Simulation summary

compound & system & functional & remark & segregation energy from interstitial solution in bulk copper to the energetically most favourable site (negative if bound) [eV] \\
\hline
N segregated at the Σ3 (111)[1-10] symmetric tilt grain boundary in fcc Cu & one solute atom per 0.66 nm² & DFT (PBEsol) & the same calculation in r2SCAN missed its lab check & -0.09 \\